First-principles data

According to HSE06, BaPdZrSe₃ (barium palladium zirconium selenide) (Cmcm) has a calculated smallest direct band-gap energy E_g,dir of 0.25 eV.

According to r2SCAN, Na₂Li₄Si₂O₇ (C2) has a calculated smallest direct band-gap energy E_g,dir of 5.33 eV.